Calculated properties

## amorphous HfO2 with a surface OH density of 6.7 nm⁻², I atom (bonded to Si; accepting an H bond from O; one of 3 alike) of intact adsorbed SiI4, θ = 0.84 nm⁻²
r2SCAN ΔSCF on r2SCAN+rVV10 geometries results
remark: its lab check passed, but had no case like this; one small patch, and a learned potential made the glass; at best metastable, as a reacted form is lower
I 3d5/2 binding energy (referenced to the vacuum level of the adsorbate-free surface, calibrated to one measured line): 623.29 eV